Simulation summary

We ran r2SCAN meta-GGA on intermetallic Nb3Mn2Pd [P4/mmm] and found that its lowest zone-center optical phonon frequency (negative if imaginary) is 73.33 cm^-1. We ran PET-OMat-S (machine-learned potential) on intermetallic Nb10CoRh [C2/m] and found that its lowest zone-center optical phonon frequency (negative if imaginary) is 50.91 cm^-1.